Computed values

| Compound | Space group | Theory | DOS within ~0.4 eV of E_F [states/eV per atom] |
|---|---|---|---|
| AgCu3Ni | Cm, No. 8 | SCAN | 0.492 |